Calculations on the initial uptake of Co(CO)3(NO) with no inhibitor on bare Cu(111) versus methylated amorphous SiO2 (a model of SiOCH), with 2.8 Si-CH3 and 1.4 OH per nm² (precursor at 10 Pa) with transition-state theory on r2SCAN+rVV10 (no better than guessing on published processes) (remark: this method missed its lab check on sticking probabilities; first steps on ideal surfaces, not a film's selectivity; one patch of a glass that a learned potential made; the limits are for a further step that takes 1 s or no time; the slab may have a lower form; this approach missed its lab check on selectivity) yield a lower bound on log10(r$_{uptake}$ on Cu(111) / r$_{uptake}$ on SiOCH) at 250 °C of 12.8, a lower bound on log10(r$_{uptake}$ on Cu(111) / r$_{uptake}$ on SiOCH) at 350 °C of 10.1 and an orders of magnitude by which uptake on Cu(111) is faster than on SiOCH at 250 °C, upper limit of 14.1.